Computed values

Q: What does PBEsol ΔSCF on r²SCAN+rVV10 geometries give for a C atom (bonded to 3 H and C; C-C 1.52 Å) of intact adsorbed Ru(EtCp)2 on pristine Mo(110) (0.89 nm⁻² coverage) (remark: its lab check passed, but had no case like this; partly dissociated, with a bond stretched by over 18%)?
A: The core-level C 1s binding energy (from the Fermi level, calibrated to one measured line) is 284.86 eV.

Q: What does r²SCAN molecular dynamics give for the Si recoil in disilicon dinitride oxide (sinoite-type, a > b > c, 3 N + 1 O coordinated site, 200 atoms, T = 0 K, recoil ~3° off a bond line and tilted toward that bonded atom, 3° off the closest bond, 97° to the c axis, passing 0.1 Å from the O atom 1.6 Å ahead, one run with a 32.6 eV recoil)?
A: The kinetic energy of the struck atom (at 37.39 fs) is 0.93 eV, the kinetic energy of the struck atom (at 56.9 fs) is 0.30 eV, the kinetic energy of the struck atom (at 82 fs) is 0.80 eV, the kinetic energy of the struck atom (at 123.86 fs) is 0.04 eV, the kinetic energy of the struck atom (at 184.96 fs) is 0.08 eV and the kinetic energy of the struck atom (at 276.7 fs) is 0.01 eV.

Task: estimate the HSE06 hybrid DFT result for C on Si's site next to Sn on Si's site in α-quartz SiO2 (P3221) (in its lowest form at each charge) (remark: the supercell may bias an open shell's anisotropy; not checked against measurements).
Answer: change in formation energy at a hydrostatic volume change of -1.5% (charge +1, Fermi level at the valence band top) -5 meV, change in formation energy at a hydrostatic volume change of +1.5% (charge +1, Fermi level at the valence band top) 13 meV, change in formation energy at -2% biaxial strain in the (001) plane (charge +1, Fermi level at the valence band top) -60 meV, change in formation energy at +2% biaxial strain in the (001) plane (charge +1, Fermi level at the valence band top) 76 meV, change in formation energy at -1% strain under uniaxial stress along [100] in the most favourable orientation (charge +1, Fermi level at the valence band top) -86 meV and change in formation energy at +1% strain under uniaxial stress along [100] in the most favourable orientation (charge +1, Fermi level at the valence band top) -15 meV

Task: estimate the r²SCAN+rVV10 with HSE06 band edges result for a substitutional platinum impurity at the gallium site in zinc-blende gallium antimonide (F-43m) (chemical potentials referenced to the elemental phases) (remark: an unsure finite-size correction; not checked against measurements).
Answer: formation energy with Fermi level in mid gap 1.06 eV and most stable charge with Fermi level in mid gap -1 e

Q: What does LC-ωPBE-D3(BJ)/SMD//B3LYP-D4 with no outer waters give for the aqueous conversion of [WCl(OH)3(H2O)2] (distorted octahedral, triplet) to [WOCl(OH)(H2O)3] (octahedral, singlet) (balanced by liquid water) (remark: not checked against measurements)?
A: The standard Gibbs energy change at 25 °C is 64.8 kJ/mol.

Q: What does r²SCAN ΔSCF on HSE06 geometries give for an Al atom (bonded to 4 O at 1.77 to 1.87 Å and 1 Al at 2.80 Å; 1.9 Å from the defect's centre; 3.8 Å into the amorphous Al2O3 from the interface) at an O vacancy (charge 0; 4.2 Å into the amorphous Al2O3 from the interface) in a stack of a-ZrO2 on a-Al2O3 (remark: atoms' shifts narrowly missed their lab check; one small model of the interface; the frozen core made Al's shifts 12% off in test molecules)?
A: The core-level Al 2p binding-energy shift (relative to the mean line inside the amorphous Al2O3 without the defect) is -0.55 eV.

Q: What does r2SCAN meta-GGA give for P-for-Si substitution at the (211) twin boundary in C11b MoSi2 (solute on the Si site 2.0 Å away from the interface plane, boundary area of 0.85 nm² per solute atom) (remark: not checked against measurements)?
A: The segregation energy from a substitutional site in bulk MoSi2 (negative if bound) is 0.03 eV.

Q: What does optB86b-vdW on r²SCAN geometries give for Sb in solid solution in niobium disilicide (P6222) (chemical-potential range limited by precipitation of the pure elements or by vacancies forming spontaneously, without other compounds as competing phases) (remark: not checked against measurements)?
A: The equilibrium activation energy of diffusion as an interstitial, from its most stable site (Nb-rich) is 6.07 eV and the equilibrium activation energy of diffusion as an interstitial, from its most stable site (Si-rich) is 5.27 eV.